[DFT-r2SCAN] BaCrS₃ (Cm, monoclinic): net magnetization = 0.40 μB/atom
[r2SCAN+U] NpV₂PoO₈ (Cm, monoclinic): net magnetization = 0.42 μB/atom
[DFT-r2SCAN] Ti₂NbMo (C2/m, monoclinic): net magnetization = 0.00 μB/atom
[DFT-r2SCAN] Ba₄Sr₁₅La (P4/mmm, tetragonal): net magnetization = 0.07 μB/atom
[r2SCAN+rVV10] K3BiPu2S6 (C2/m): net magnetization = 0.00 μB/atom
[DFT-r2SCAN] Ti₁₂In₃Ge (Pmmm, orthorhombic): net magnetization = 0.06 μB/atom
[DFT-r2SCAN] Sr₃Co₄Ga₄ (I4̄3m, cubic): net magnetization = 0.00 μB/atom
[DFT-r2SCAN] SrAu(SeO3)2 (C2/c): net magnetization = 0.00 μB/atom
[DFT-r2SCAN] BaCo₂P₂ (P3₂21, trigonal): net magnetization = 0.00 μB/atom
[r2SCAN+U] CoSeO4·H2O (C2/c): net magnetization = 0.00 μB/atom
[DFT-r2SCAN] Li₃TcH₇ (P1, triclinic): net magnetization = 0.00 μB/atom
[DFT-r2SCAN] Sc₂MgN (P6₃/mmc, hexagonal): net magnetization = 0.00 μB/atom
[DFT-r2SCAN] NiInZrS₃ (P1̄, triclinic): net magnetization = 0.17 μB/atom
[DFT-r2SCAN] TaNbVW (Pmmm, orthorhombic): net magnetization = 0.00 μB/atom
[r2SCAN+rVV10] Cs₃LiU₂Te₆ (C2/m, monoclinic): net magnetization = 0.33 μB/atom
[DFT-r2SCAN] Li₄PaSe₄ (C2/m, monoclinic): net magnetization = 0.00 μB/atom
[DFT-r2SCAN] Co2ZnAl (Fm-3m): net magnetization = 0.00 μB/atom
[DFT-r2SCAN] Ag₄ZnF₇ (C2/m, monoclinic): net magnetization = 0.08 μB/atom
[r2SCAN+U+rVV10] MnZrF6 (C2/m): net magnetization = 0.62 μB/atom
[r2SCAN+rVV10] MoTe₃ (P2₁/c, monoclinic): net magnetization = 0.00 μB/atom
[DFT-r2SCAN] MnRh₅Zn₄ (P4/mmm, tetragonal): net magnetization = 0.00 μB/atom
[DFT-r2SCAN] NbRuB₃ (Cmcm, orthorhombic): net magnetization = 0.00 μB/atom
[DFT-r2SCAN] Li₃ReO₄ (P2/c, monoclinic): net magnetization = 0.00 μB/atom
[DFT-r2SCAN] Sc₄AgAl (C2/m, monoclinic): net magnetization = 0.49 μB/atom